Computed values

bare monoclinic HfO2(001), surface Hf atom (bonded to 6 O, and to Cl of the adsorbate; 1.0 Å below the adsorbate-free surface's top heavy atom) beside reacted Si2Cl6 (split into Cl4Si2 (on O) and 2 × Cl (on Hf)), coverage 0.95 per nm² | r2SCAN ΔSCF on r2SCAN+rVV10 geometries (remark: its lab check passed, but had no case like this; the surface is metastable, as it has a lower form; its calibration, in a metal, may not carry over; other products may be lower; less sure for a transition metal in a compound) | Hf 4f7/2 binding energy (referenced to the vacuum level of the adsorbate-free surface, calibrated to one measured line) 22.26 eV